We ran DD-r2SCAN on substitutional technetium on the gallium site in IGZO (P2/m, No. 10) (ordered cations, spin moment of 2 μB in the +2 charge state and 3 μB in the +1 charge state) and found that its transition level above valence band (+2/+1) is 2.43 eV and its transition level below conduction band (+2/+1) is 1.65 eV.
When a Si dangling bond (backed by three Si) near the interface of HfO2 on Si(001) (0.6 Å into the Si from interface 1, the upper (001) face of Si against HfO2, total charge +1, reaction: among the atoms of Si-H + H on an anion, a step that breaks Si-H and O-H and forms Si-H and O-H) is calculated with HSE06 + transition-state theory with a kT/h prefactor (remark: one path at one site in one model; a more direct path may be much lower; the reactants have a lower arrangement; this method missed its lab check), the log10 of the zero-point-corrected forward rate per second (at 125 °C) is -3.5 and the log10 of the zero-point-corrected forward rate per second (at 400 °C) is 3.4.
When O vacancy in amorphous In–Ga–O with a cation ratio In:Ga of 1:5 (Δμ = 0 relative to ½O₂, EF = CBM, sample 3 with 180 atoms) is calculated with HSE06 (relaxed in HSE06) (remark: a learned potential made the glass; not checked against measurements), the formation energy at the most stable site (charge +2) is 2.64 eV and the formation energy at the most stable site (charge 0) is 2.76 eV.
We ran DFT-HSE06 on substitutional copper on the zinc site next to a zinc vacancy in zinc oxide (charge -2, spin 1/2, about Cs symmetry, nucleus: O with 3 Zn at 1.95 to 1.96 Å and 1 Cu at 2.08 Å, 2.08 Å from the atom with the most spin, mean of 2 alike) and found that its isotropic ¹⁷O hyperfine coupling a is -23.4 MHz, its axial ¹⁷O hyperfine coupling b (A∥ = a + 2b) is -7.21 MHz, its quadrupole coupling eQVzz/h of ¹⁷O is 0.75 MHz, its field-gradient asymmetry η is 0.54, its net spin on the atom (in its Voronoi cell) is 0.036 electrons and its net s spin on the atom (in its PAW sphere) is 0.003 electrons.